Within r2SCAN+rVV10, the band of the O-H stretch of hydrogen-bonded OH bonded to Hf and Si (one mode per cell) at the reacting site after the step Hf-O-H* + InMe3 → Hf-O-InMe2* + CH4 (earlier: HfCl4 binds at O-H and loses Cl as HCl, then H2O replaces the grafted group's Cl with OH, releasing HCl (three times)) on α-cristobalite SiO2(101) with a single-silanol density of 4.9 nm⁻² (1.6 nm² surface cell) (remark: such values missed their lab check in r2SCAN+rVV10; the product may have lower forms; rough for a hydrogen-bonded group) is found to have a Morse-corrected vibrational frequency of 3418 1/cm. interfacial Mn at coincident Ru(0001)/w-AlN(000-1) (N-terminated) (substitutional at the Ru site under greatest compression, 0.76 nm² per solute, 4:3 supercell matching, rotation 30°, in-plane strain in AlN of 0.5% and 0.5%) was studied in DFT (r2SCAN) (remark: not checked against measurements; an idealized interface, with no sites tried inside the AlN), where its dopant or impurity segregation energy, bulk Ru substitutional site as zero (negative if trapped) equals -0.05 eV. Within r2SCAN+rVV10, the etch step *GaF + HF(g) → *GaF-F + H (on 1 N) (HF splitting its H-F bond) on GaN(10-10) surface with one terminal Ga-F bond per top-layer Ga and one terminal N-H bond per top-layer N (cell area 0.99 nm²) (remark: not checked against measurements; a higher saddle may lie on the way; the saddle covers only a later part of the step; the saddle covers only part of the step) is found to have a back-reaction barrier of 0.92 eV. tricarbonyl(1,3-cyclohexadiene)ruthenium adsorbed on bare W(110) (molecular adsorbate, areal density 0.88 nm⁻²) was studied in r2SCAN+rVV10 (remark: partly dissociated, with a bond stretched by over 18%), where its shortest H-W bond length between adsorbate and surface equals 1.95 Å, its largest change in Ru–C bond distance upon adsorption equals 1.701 Å and its largest change in C–O bond distance upon adsorption equals 0.187 Å. Within hybrid DFT (HSE06), the Nb-Cl pair (Nb_{Zr}–Cl_{O}) in monoclinic zirconia (P21/c) (charge -1, spin 1/2, on the O site with 3 Zr at a mean 2.09 Å, about C1 symmetry, nucleus: Nb with 6 O at 2.12 to 2.34 Å and 1 Cl at 2.39 Å, part of the defect and with the most spin) (remark: transition-metal guests' couplings missed their lab check; much of the isotropic part may be the PAW potential's error; the PAW potential put a test molecule's isotropic part far off; the orbital term is left out, and may be large) is found to have a smallest-magnitude ⁹³Nb A-tensor eigenvalue of -196 MHz, a principal component of A(⁹³Nb) with the second-largest absolute value of -275 MHz, a principal component of A(⁹³Nb) with the largest absolute value of -453 MHz and a core-polarisation contribution to A_iso(⁹³Nb) of -48.6 MHz. a single Sn adatom at a close-packed step of Au(100) was studied in r2SCAN+rVV10, where its closest Au contact distance at the base of the step equals 2.79 Å, its Bader net atomic charge at the bottom of the step equals 0.73 e and its unsigned Hirshfeld atomic spin moment at the foot of the step equals 0.00 μ_B. Within HISS, a V_O–NH complex near the a-SiO2/β-Ga2O3(-201) interface (1.0 Å deep, β-Ga2O3 side of interface 1) (remark: one site in one model; a metastable level in HSE06; the passivant doesn't stay bonded at the defect; the same calculation in HSE06 missed its lab check) is found to have a (+4/+3) charge transition level above the VBM of β-Ga2O3 of 1.07 eV, a (+3/+2) charge transition level above the VBM of β-Ga2O3 of 2.17 eV, a (+2/+1) charge transition level above the VBM of β-Ga2O3 of 1.32 eV and a (+1/0) charge transition level above the VBM of β-Ga2O3 of 1.86 eV. Within DFT (r2SCAN), an extra Co atom in amorphous SiO2 of low density (charge 0, mean over cells) (remark: not checked against measurements; the glass is a bond-switching model; an electronic state is unsure) is found to have an effective migration barrier over 10 Å, measured from the lowest site of 1.20 eV. Within r2SCAN molecular dynamics, the recoil ejection of Cl from the surface of initially bare TiN(111), ending in Ti, then modified (N replaced by 3 Cl: 3.2 per nm²) (outermost surface Cl, 3-fold coordinated to Ti, one run after a 5.047 eV kick straight out along the normal, lateral cell area 0.93 nm², 0 K) is found to have a sphere-integrated magnetic moment on the Cl after 10.07 fs of 0.00 μ_B, a sphere-integrated magnetic moment on the Cl after 21.82 fs of 0.00 μ_B, a sphere-integrated magnetic moment on the Cl after 35.43 fs of 0.01 μ_B, a sphere-integrated magnetic moment on the Cl after 48.54 fs of 0.01 μ_B, a sphere-integrated magnetic moment on the Cl after 65.38 fs of 0.13 μ_B and a sphere-integrated magnetic moment on the Cl after 85.03 fs of 0.28 μ_B. O loss from HCHO* to give CH2* and O* on the Si-terminated (210) facet of HfSi (axis convention b < c < a) was studied in optB88-vdW//rev-vdW-DF2 (remark: the same calculation in rev-vdW-DF2 missed its lab check), where its Ea from the adsorbed reactant equals 0.70 eV and its ETS relative to the gas-phase reactant equals -1.19 eV. Within LAK ΔSCF on r2SCAN geometries, a Ga atom (neighbours O at 1.83, 1.84 and 1.91 Å; H at 1.55 Å; nearest metal Ga at 2.98 Å; 1.55 Å from the defect) at interstitial H (charge -1; as H on metal; nearest metals Ga at 1.6 Å, Zn at 2.2 Å, Zn at 2.8 Å, Ga at 2.9 Å and Ga at 3.0 Å) in amorphous Ga-Zn-O with Ga:Zn = 5:1 (remark: not checked against measurements; a learned potential made the glass; usually not the lowest form at this charge; without the cell's charged background, about 0.2 eV higher per unit of positive charge) is found to have a Ga 2p XPS binding energy shift vs. the mean over Ga atoms in the defect-free film of -0.07 eV. interstitial hydrogen in amorphous indium hafnium zinc oxide (In:Hf:Zn = 3:1:2) (arithmetic mean over O sites with 3-fold coordination by In) was studied in DFT (r2SCAN) (remark: a learned potential made the glass; not checked against measurements), where its energy relative to the mean O site, charge state +1 equals -0.30 eV. Within rev-vdW-DF2, an ordered monolayer of C6H6O (R-OH → RO* + H*, R = phenyl, H* on a surface anion) on bare tetragonal SrTiO3(001), SrO-ended (coverage 4.95 molecules nm⁻², 3 per surface cell) (remark: this kind of calculation missed its lab check; such changes were mostly too negative) is found to have a ΔΦ (vacuum level shift, no band bending) of 2.76 eV. Within r2SCAN+rVV10, Rh(111) slab, initially bare, with N surface coverage of 16.1 atoms per square nanometre (0.75 nm² supercell) (remark: a rebuilt layer, which a real surface needn't reach; from a provisional projection; r2SCAN+rVV10's magnetism here may be an artefact) is found to have an average ICOHP(N–Rh) (added N bound to 4 Rh, one or more of which sit over 0.6 Å above it) of -4.15 eV and a bond order (ICOBI) averaged over the bonds from added N to its Rh neighbours (4 bonded, one or more over 0.6 Å higher than the N) of 0.56. Within r2SCAN on HSE06 geometries, the Sc-O pair (Sc_{Si}–O_{C}) in 4H-silicon carbide (P63mc) (4H polytype, charge 0, spin 1/2, on the hexagonal site of C and the quasi-cubic site of Si, about C1 symmetry, nucleus: Sc with 1 O at 2.05 Å and 3 C at 2.11 to 2.15 Å, part of the defect, 3.05 Å from the atom with the most spin) (remark: transition-metal guests' couplings missed their lab check) is found to have a ⁴⁵Sc isotropic hfc constant of 35.3 MHz and a (A∥ − a_iso)/2 for the ⁴⁵Sc nucleus of 13.5 MHz. an Rh atom inserted into amorphous MgAl2O4 (EF − E_VBM = Eg/2) was studied in DD-PBE0 on r2SCAN geometries (remark: not checked against measurements; a learned potential made the glass), where its energetically favoured charge state equals 1 e. The etch step (*NH)2(*O)SiF + HF(g) → (*NH)(*O)SiF2 + *NH2 (HF breaking the Si-N back bond) on amorphous Si2N2O with 1.7 × 10¹⁴ NH2/cm², 3.4 × 10¹⁴ OH/cm² and 3.4 × 10¹⁴ NH/cm² (Si site with initial bond lengths Si–F 1.59 Å, Si–O 1.64 Å, Si–N 1.69 and 1.71 Å, 1.71 Å bond cleaved, 1.18 nm² cell) was studied in RPBE//r2SCAN+rVV10 (remark: r2SCAN+rVV10 missed its lab check on barriers; a higher saddle may lie on the way; its edge-sharing tetrahedra may be unusually reactive; one patch of a glass that a learned potential made; one site of one small amorphous model; the surface is metastable, as it has a lower form), where its barrier height ΔE‡ above the adsorbed pre-reaction complex equals 1.24 eV. An O atom (bonded to 2 In and 2 Zn; 3.02 Å from the defect) at interstitial H (charge -1; as H on metal; nearest metals In at 1.8 Å, Zn at 1.9 Å, In at 2.8 Å, Zn at 2.9 Å and In at 2.9 Å) in amorphous In-Zn-O with In:Zn = 5:1 was studied in HSE06 on r2SCAN geometries (remark: such values missed their lab check; a learned potential made the glass; usually not the lowest form at this charge), where its ¹⁷O quadrupolar coupling constant C_Q equals -2.68 MHz. an intermediate in the gas-phase ligand-exchange reaction PtF6 + SiCl4 → PtClF5 + SiCl3F (triplet, whose only reacting bonds are the old Pt-F and the new Si-F) was studied in PW6B95-D3(BJ)//ωB97X-D3(BJ) (remark: not checked against measurements; strong spin-orbit coupling is left out), where its H(298 K) − ΣH(free reactants, 298 K) equals -79.5 kJ/mol. gaseous V(OH)3 (name: trihydroxovanadium) was studied in binary-encounter-Bethe (BEB) theory on G0W0 levels//ωB97X-D3(BJ) (remark: not checked against measurements), where its total electron impact ionisation cross-section at 70 eV equals 10.1 Å², its total electron impact ionisation cross-section at 100 eV equals 10.3 Å², its total electron impact ionisation cross-section at 200 eV equals 8.88 Å², its total electron impact ionisation cross-section at 500 eV equals 5.59 Å² and its total electron impact ionisation cross-section at 1000 eV equals 3.49 Å². A Cl atom (in Cl2HSi; bonded to Si) of reacted SiHCl3 (split into Cl2HSi (on Cu) and Cl (on Cu)) on bare Cu(100) (coverage 0.99 per nm²) was studied in RPBE ΔSCF on r2SCAN+rVV10 geometries (remark: its lab check passed, but had no case like this; other products may be lower), where its Cl 2p3/2 core-level binding energy (CLBE, Fermi-level reference, aligned to one measured peak) equals 199.02 eV. A C atom (bonded to 3 H and N; one of 2 alike) of intact adsorbed HNMe2 on hydroxylated m-HfO2(001) at a bridging OH coverage of 7.6 nm⁻² (at a coverage of 0.95/nm²) was studied in HSE06 ΔSCF on r2SCAN+rVV10 geometries (remark: not checked against measurements), where its C 1s BE shift from C bonded to 3 H and N in gas-phase Me2NH equals -0.77 eV. Within HSE06 band edges on the r2SCAN+rVV10 line-up, a shorted FeCAP made of (001)-oriented Pca21 HfO2 and (111)-oriented, titanium-terminated TiN electrodes (8 cation planes thick, rock-salt TiN strained to fit the film, abrupt single-domain model, polarization counted from cubic fluorite, with 1 O removed for each outermost cation at its top interface, polarized away from the top interface) (remark: this method missed its lab check) is found to have an n-type SBH (polarization away from the interface) of 1.79 eV, an electron Schottky barrier height with polarization pointing toward the interface of 1.73 eV, a hole injection barrier at the electrode from which the polarization points away of 4.35 eV and a Φp (P pointing toward the interface) of 4.41 eV. gaseous IrH(CH2CHCH2)(SiHCl2)(CO)3 was studied in ωB97X-D3(BJ), where its molecular dipole moment equals 3.92 D. A Ga atom (in C2H6Ga; bonded to 2 C, and to 2 F of the surface) of reacted GaMe3 (split into C2H6Ga (on Al and F) and CH3 (on Al)) on AlN(0001) with 0.75 F per top-layer Al atom (at a coverage of 1.00/nm²) was studied in r2SCAN ΔSCF on r2SCAN+rVV10 geometries (remark: not checked against measurements; the slab has an unscreened polarization field; other products may be lower), where its Ga 2p3/2 binding energy shift relative to Ga bonded to 3 C in gas-phase trimethylgallium equals 1.26 eV, its initial-state part of the Ga 2p3/2 shift relative to Ga bonded to 3 C in gaseous GaMe3 equals 1.97 eV and its final-state effect on the Ga 2p3/2 core-level binding-energy shift relative to Ga bonded to 3 C in gas-phase Ga(CH3)3 equals -0.71 eV. Within hybrid DFT (HSE06), Ta on the Hf site (Ta_{Hf}) in HZO (Pc) (polar orthorhombic phase, Hf and Zr in alternate (001) planes, charge -1, spin 1, about C1 symmetry, nucleus: O with 1 Hf at 2.09 Å, 1 Zr at 2.10 Å and 1 Ta at 2.11 Å, 2.11 Å from the atom with the most spin) is found to have a principal component of A(¹⁷O) with the smallest absolute value of 2.29 MHz, a ¹⁷O principal hyperfine coupling constant (middle by magnitude) of 3.66 MHz, a ¹⁷O principal hyperfine coupling constant (largest in magnitude) of 6.13 MHz and a core-polarization contribution to the ¹⁷O isotropic hyperfine coupling constant of 0.08 MHz. Within DD-PBE0 on HSE06 geometries, the vacancy-Al pair (V_{O}–Al_{Ge}) in rutile germanium dioxide (P42/mnm) (charge 0, spin 1/2, about C2v symmetry, nucleus: Al with 5 O at 1.77 to 1.86 Å, part of the defect, 3.72 Å from the atom with the most spin) (remark: this charge is never the stable one) is found to have a ²⁷Al CQ of 5.87 MHz and a Voronoi spin population of the atom of 0.035 electrons. *CH3N(C)CHCHO → *CH3N(C)CHCO + *H over Co(0001) was studied in RPBE//rev-vdW-DF2 (remark: not checked against measurements), where its reaction energy at infinite separation of the adsorbed species equals -0.05 eV. The reaction Si-O + NH3 → Si-NH2 + H-O of one molecule with one Si-O bond in amorphous ZrSiO4 (at one 1.64 Å bond picked for a low transition state, with the attacked Si bonded to 4 O, and the leaving O to 1 Si and 2 Zr at angles of 100° and 137° to the bond) was studied in rev-vdW-DF2 on r2SCAN+rVV10 geometries (remark: the same calculation in r2SCAN+rVV10 missed its lab check on reaction energies; a learned potential made the glass; other bonds change too; the search is unsure in glasses with a metal), where its ΔEr with respect to the isolated gas molecule and the empty glass host (exothermic if < 0) equals -0.15 eV. Within hybrid DFT (HSE06), a H interstitial (H_{i}) in Ge4Se3S (P-1) (chemically ordered alloy) (remark: a lower state may be missing) is found to have a highest stable charge state of 1 e and a lowest stable net charge of -1 e. Within rev-vdW-DF2 on r2SCAN+rVV10 geometries, one N2 molecule in amorphous phase of TiO2 (at the minimum-energy site of one simulation cell, centre 2.07 Å from the closest atom of the guest-free glass, closest contact N···Ti = 2.43 Å) (remark: not checked against measurements; a learned potential made the glass) is found to have a ΔE_sol (free gas → dissolved state, negative if exothermic) of 1.31 eV. Within ωB97M-V/SMD//B3LYP-D4, the intermediate that forms as H3PO4 cleaves the Si–O bond of an aqueous Si(OSiH3)F2-OSiH3 cluster representing SiO2 (1 further explicit water, etchant at 1 mol/L, associative path; at this point: adduct) is found to have a Si–O(leaving group) Wiberg bond index of 0.68, a net atomic charge of the silicon centre from intrinsic atomic orbitals of 1.97 e and a partial charge on the leaving oxygen from intrinsic atomic orbital analysis of -1.00 e.